Within DFT-HSE06, interstitial Cu in monoclinic HfO2 [P21/c] (charge +2, spin 1/2, about Ci symmetry, nucleus: O with 1 Cu at 1.91 Å and 3 Hf at 2.15 to 2.21 Å, 1.91 Å from the atom with the most spin, mean of 2 alike) is found to have a p contribution to the site's PAW-sphere spin magnetisation of 0.077 electrons.
HfO2 (polar orthorhombic Pca2₁) doped with La on 6.25% of the cation sublattice and charge-balanced by vacancies on 1.56% of O sites (stress-free boundary conditions, one quasirandom Hf30La2O63 simulation cell, whole-cell polarization switching that swaps polar and spacer layers) was studied in r²SCAN+rVV10, where its mean anion–cation relative displacement equals 0.522 Å and its effective charge of an anion over its travel equals -1.94 e.